| Formula | System | Method | Net spin on all the Al atoms [electrons] | Net spin on all the Fe atoms [electrons] | Net spin on all the O atoms [electrons] |
|---|---|---|---|---|---|
| alpha-alumina | Fe-for-Al substitution (FeAl), spin-5/2 center with charge 0 and roughly C3 symmetry | DD-PBE0 on HSE06 geometries | 0.02 | 4.33 | 0.65 |